crystal; symmetry; system; functional; calculated direct band gap [eV]
rhombohedral Mg2CdZn2Se5; #160; (11-20) facet, t_film = 8.2 Å; HISS; 3.318